the gas-phase reaction Ni(dmamp)2 + NH3 → Ni(NH2)(dmamp) + Hdmamp (dmamp: 1-dimethylamino-2-methyl-2-propoxo) was studied in PBE0-D3(BJ) (remark: a ground state's spin is unsure), where its magnitude of the transition state's imaginary frequency equals 957 cm-1, its N-H distance in the transition state (breaking bond) equals 1.242 Å, its Ni-O distance in the transition state (breaking bond) equals 2.409 Å, its O-H distance in the transition state (forming bond) equals 1.247 Å and its Ni-N distance in the transition state (forming bond) equals 2.016 Å.
Within PBE0-D3(BJ), the gas-phase reaction Zr(MeCp)2Me(OMe) + HF → Zr(MeCp)MeF(OMe) + MeCpH is found to have a magnitude of the transition state's imaginary frequency of 546 cm-1, a F-H distance in the transition state (breaking bond) of 1.125 Å, a Zr-C distance in the transition state (breaking bond) of 3.707 Å, a C-H distance in the transition state (forming bond) of 1.434 Å and a Zr-F distance in the transition state (forming bond) of 2.196 Å.
the gas-phase reaction Si(OMe)3(O2CH) → SiH(OMe)3 + CO2 was studied in PBE0-D3(BJ), where its magnitude of the transition state's imaginary frequency equals 466 cm-1, its C-H distance in the transition state (breaking bond) equals 1.430 Å, its Si-O distance in the transition state (breaking bond) equals 2.101 Å and its Si-H distance in the transition state (forming bond) equals 1.636 Å.
the gas-phase reaction Ru(dmpd)2 → Ru(CH3C(CH2)CHC(CH2)CH2) + Hdmpd (Hdmpd: 2,4-dimethyl-1,3-pentadiene, dmpd: 2,4-dimethylpentadienyl) was studied in PBE0-D3(BJ), where its magnitude of the transition state's imaginary frequency equals 1969 cm-1, its C-H distance in the transition state (breaking bond) equals 1.641 Å, its Ru-C distance in the transition state (breaking bond) equals 2.33 Å and its C-H distance in the transition state (forming bond) equals 1.386 Å.
the gas-phase reaction Rh(MeCp)(C2H4)2 + NH3 → Rh(NH2)(C2H4)2 + MeCpH was studied in PBE0-D3(BJ), where its magnitude of the transition state's imaginary frequency equals 376 cm-1, its N-H distance in the transition state (breaking bond) equals 1.647 Å, its Rh-C distance in the transition state (breaking bond) equals 3.353 Å, its C-H distance in the transition state (forming bond) equals 1.186 Å and its Rh-N distance in the transition state (forming bond) equals 2.022 Å.
the gas-phase reaction Pb(OEt)2 → Pb(OH)(OEt) + C2H4 was studied in PBE0-D3(BJ), where its magnitude of the transition state's imaginary frequency equals 1240 cm-1, its C-H distance in the transition state (breaking bond) equals 1.625 Å, its O-C distance in the transition state (breaking bond) equals 1.616 Å and its O-H distance in the transition state (forming bond) equals 1.106 Å.
the gas-phase reaction Rh(hfac)(chd) + H2 → RhH(chd) + Hhfac (chd: 1,3-cyclohexadiene, hfac: hexafluoroacetylacetonato) was studied in PBE0-D3(BJ), where its magnitude of the transition state's imaginary frequency equals 982 cm-1, its H-H distance in the transition state (breaking bond) equals 1.063 Å, its Rh-O distance in the transition state (breaking bond) equals 3.034 Å, its O-H distance in the transition state (forming bond) equals 1.223 Å and its Rh-H distance in the transition state (forming bond) equals 1.655 Å.
the gas-phase reaction RuCpEt(CO)2 + H2O → RuCp(OH)(CO)2 + C2H6 was studied in PBE0-D3(BJ), where its magnitude of the transition state's imaginary frequency equals 924 cm-1, its O-H distance in the transition state (breaking bond) equals 1.404 Å, its Ru-C distance in the transition state (breaking bond) equals 2.359 Å, its C-H distance in the transition state (forming bond) equals 1.281 Å and its Ru-O distance in the transition state (forming bond) equals 2.122 Å.
the gas-phase reaction As(NEt2)3 + NH3 → As(NH2)(NEt2)2 + HNEt2 was studied in PBE0-D3(BJ), where its magnitude of the transition state's imaginary frequency equals 185 cm-1, its N-H distance in the transition state (breaking bond) equals 1.557 Å, its As-N distance in the transition state (breaking bond) equals 2.089 Å, its N-H distance in the transition state (forming bond) equals 1.100 Å and its As-N distance in the transition state (forming bond) equals 2.355 Å.
Within ωB97M-V, the gas-phase reaction Se(OiPr)2 + NH3 → Se(NH2)(OiPr) + iPrOH is found to have a magnitude of the transition state's imaginary frequency of 278 cm-1, a N-H distance in the transition state (breaking bond) of 1.529 Å, a Se-O distance in the transition state (breaking bond) of 2.054 Å, a O-H distance in the transition state (forming bond) of 1.046 Å and a Se-N distance in the transition state (forming bond) of 2.082 Å.
Within ωB97M-V, the gas-phase reaction Hf(MeCp)2Me(OMe) + NH3 → Hf(MeCp)2Me(NH2) + MeOH is found to have a magnitude of the transition state's imaginary frequency of 110 cm-1, a N-H distance in the transition state (breaking bond) of 1.486 Å, a Hf-O distance in the transition state (breaking bond) of 2.305 Å, a O-H distance in the transition state (forming bond) of 1.058 Å and a Hf-N distance in the transition state (forming bond) of 2.295 Å.
the gas-phase reaction GeCl3(OtBu) → GeCl3(OH) + Me2C=CH2 was studied in PBE0-D3(BJ), where its magnitude of the transition state's imaginary frequency equals 963 cm-1, its C-H distance in the transition state (breaking bond) equals 1.209 Å, its O-C distance in the transition state (breaking bond) equals 2.320 Å and its O-H distance in the transition state (forming bond) equals 1.511 Å.
the gas-phase reaction Co(MeCp)2 + HF → Co(MeCp)F + MeCpH was studied in PBE0-D3(BJ) (remark: a ground state's spin is unsure), where its magnitude of the transition state's imaginary frequency equals 833 cm-1, its F-H distance in the transition state (breaking bond) equals 1.171 Å, its Co-C distance in the transition state (breaking bond) equals 3.136 Å, its C-H distance in the transition state (forming bond) equals 1.380 Å and its Co-F distance in the transition state (forming bond) equals 1.914 Å.
Within PBE0-D3(BJ), the gas-phase reaction SiH3(tBu) → SiH4 + Me2C=CH2 is found to have a magnitude of the transition state's imaginary frequency of 904 cm-1, a C-H distance in the transition state (breaking bond) of 1.720 Å, a Si-C distance in the transition state (breaking bond) of 2.218 Å and a Si-H distance in the transition state (forming bond) of 1.628 Å.
the gas-phase reaction Ir(Me-amd)(CO)2 + NH3 → Ir(NH2)(CO)2 + HMe-amd (Me-amd: N,N'-dimethylacetamidinato) was studied in PBE0-D3(BJ), where its magnitude of the transition state's imaginary frequency equals 966 cm-1, its N-H distance in the transition state (breaking bond) equals 1.253 Å, its Ir-N distance in the transition state (breaking bond) equals 3.292 Å, its N-H distance in the transition state (forming bond) equals 1.293 Å and its Ir-N distance in the transition state (forming bond) equals 2.091 Å.
the gas-phase reaction V(OtBu)4 → V(OH)(OtBu)3 + Me2C=CH2 was studied in ωB97M-V, where its magnitude of the transition state's imaginary frequency equals 513 cm-1, its C-H distance in the transition state (breaking bond) equals 1.159 Å, its O-C distance in the transition state (breaking bond) equals 2.635 Å and its O-H distance in the transition state (forming bond) equals 1.710 Å.
Within PBE0-D3(BJ), the gas-phase reaction Rh(iPr-amd)(cod) + NH3 → Rh(NH2)(cod) + HiPr-amd (cod: 1,5-cyclooctadiene, iPr-amd: N,N'-diisopropylacetamidinato) is found to have a magnitude of the transition state's imaginary frequency of 1115 cm-1, a N-H distance in the transition state (breaking bond) of 1.302 Å, a Rh-N distance in the transition state (breaking bond) of 3.048 Å, a N-H distance in the transition state (forming bond) of 1.263 Å and a Rh-N distance in the transition state (forming bond) of 2.064 Å.
the gas-phase reaction Ga(NHtBu)3 → Ga(NH2)(NHtBu)2 + Me2C=CH2 was studied in PBE0-D3(BJ), where its magnitude of the transition state's imaginary frequency equals 1152 cm-1, its C-H distance in the transition state (breaking bond) equals 1.681 Å, its N-C distance in the transition state (breaking bond) equals 1.562 Å and its N-H distance in the transition state (forming bond) equals 1.149 Å.
the gas-phase reaction Hf(nBu)(NMe2)3 → HfH(NMe2)3 + C4H8 (C4H8: 1-butene) was studied in PBE0-D3(BJ), where its magnitude of the transition state's imaginary frequency equals 155 cm-1, its C-H distance in the transition state (breaking bond) equals 1.948 Å, its Hf-C distance in the transition state (breaking bond) equals 2.543 Å and its Hf-H distance in the transition state (forming bond) equals 1.902 Å.
the gas-phase reaction Te(OEt)2 → Te(OH)(OEt) + C2H4 was studied in PBE0-D3(BJ), where its magnitude of the transition state's imaginary frequency equals 1683 cm-1, its C-H distance in the transition state (breaking bond) equals 1.393 Å, its O-C distance in the transition state (breaking bond) equals 1.909 Å and its O-H distance in the transition state (forming bond) equals 1.248 Å.
the gas-phase reaction RuHI2 → RuI + HI was studied in PBE0-D3(BJ), where its magnitude of the transition state's imaginary frequency equals 684 cm-1, its Ru-H distance in the transition state (breaking bond) equals 2.677 Å, its Ru-I distance in the transition state (breaking bond) equals 2.679 Å and its I-H distance in the transition state (forming bond) equals 1.646 Å.
Within PBE0-D3(BJ), the gas-phase reaction WEt6 + NH3 → WEt5(NH2) + C2H6 is found to have a magnitude of the transition state's imaginary frequency of 1391 cm-1, a N-H distance in the transition state (breaking bond) of 1.320 Å, a W-C distance in the transition state (breaking bond) of 2.603 Å, a C-H distance in the transition state (forming bond) of 1.384 Å and a W-N distance in the transition state (forming bond) of 2.162 Å.
Within ωB97M-V, the gas-phase reaction Y(NEtMe)3 + H2O → Y(NEtMe)2(OH) + HNEtMe is found to have a magnitude of the transition state's imaginary frequency of 99 cm-1, a O-H distance in the transition state (breaking bond) of 1.048 Å, a Y-N distance in the transition state (breaking bond) of 2.273 Å, a N-H distance in the transition state (forming bond) of 1.647 Å and a Y-O distance in the transition state (forming bond) of 2.374 Å.
the gas-phase reaction Sn(NMe2)4 → SnH(NMe2)3 + MeN=CH2 was studied in PBE0-D3(BJ), where its magnitude of the transition state's imaginary frequency equals 740 cm-1, its C-H distance in the transition state (breaking bond) equals 1.804 Å, its Sn-N distance in the transition state (breaking bond) equals 2.267 Å and its Sn-H distance in the transition state (forming bond) equals 1.971 Å.
Within PBE0-D3(BJ), the gas-phase reaction Co(MeCp)(C2H4)2 + NH3 → Co(NH2)(C2H4)2 + MeCpH is found to have a magnitude of the transition state's imaginary frequency of 708 cm-1, a N-H distance in the transition state (breaking bond) of 1.541 Å, a Co-C distance in the transition state (breaking bond) of 3.293 Å, a C-H distance in the transition state (forming bond) of 1.255 Å and a Co-N distance in the transition state (forming bond) of 1.932 Å.
the gas-phase reaction SbH3 + HF → SbH2F + H2 was studied in PBE0-D3(BJ), where its magnitude of the transition state's imaginary frequency equals 1228 cm-1, its F-H distance in the transition state (breaking bond) equals 1.221 Å, its Sb-H distance in the transition state (breaking bond) equals 2.038 Å, its H-H distance in the transition state (forming bond) equals 0.957 Å and its Sb-F distance in the transition state (forming bond) equals 2.228 Å.
the gas-phase reaction GeEt4 → GeHEt3 + C2H4 was studied in PBE0-D3(BJ), where its magnitude of the transition state's imaginary frequency equals 1006 cm-1, its C-H distance in the transition state (breaking bond) equals 1.354 Å, its Ge-C distance in the transition state (breaking bond) equals 2.452 Å and its Ge-H distance in the transition state (forming bond) equals 1.732 Å.
Within PBE0-D3(BJ), the gas-phase reaction Rh(Me-amd)3 + H2 → RhH(Me-amd)2 + HMe-amd (Me-amd: N,N'-dimethylacetamidinato) is found to have a magnitude of the transition state's imaginary frequency of 360 cm-1, a H-H distance in the transition state (breaking bond) of 0.771 Å, a Rh-N distance in the transition state (breaking bond) of 2.795 Å, a N-H distance in the transition state (forming bond) of 2.071 Å and a Rh-H distance in the transition state (forming bond) of 2.327 Å.
Within ωB97M-V, the gas-phase reaction SeMe2 + NH3 → SeMe(NH2) + CH4 (remark: the program warned about an electronic state) is found to have a magnitude of the transition state's imaginary frequency of 988 cm-1, a N-H distance in the transition state (breaking bond) of 1.105 Å, a Se-C distance in the transition state (breaking bond) of 2.895 Å, a C-H distance in the transition state (forming bond) of 1.648 Å and a Se-N distance in the transition state (forming bond) of 2.128 Å.
Within PBE0-D3(BJ), the gas-phase reaction Al(C2H5)2Cl → AlH(C2H5)Cl + C2H4 is found to have a magnitude of the transition state's imaginary frequency of 640 cm-1, a C-H distance in the transition state (breaking bond) of 1.746 Å, a Al-C distance in the transition state (breaking bond) of 2.122 Å and a Al-H distance in the transition state (forming bond) of 1.662 Å.
the gas-phase reaction MoBr4 + H2 → MoHBr3 + HBr was studied in ωB97M-V, where its magnitude of the transition state's imaginary frequency equals 616 cm-1, its H-H distance in the transition state (breaking bond) equals 1.090 Å, its Mo-Br distance in the transition state (breaking bond) equals 2.739 Å, its Br-H distance in the transition state (forming bond) equals 1.658 Å and its Mo-H distance in the transition state (forming bond) equals 1.749 Å.
Within PBE0-D3(BJ), the gas-phase reaction PH2(tBu) + NH3 → PH(tBu)(NH2) + H2 is found to have a magnitude of the transition state's imaginary frequency of 1110 cm-1, a N-H distance in the transition state (breaking bond) of 1.135 Å, a P-H distance in the transition state (breaking bond) of 1.961 Å, a H-H distance in the transition state (forming bond) of 1.267 Å and a P-N distance in the transition state (forming bond) of 1.860 Å.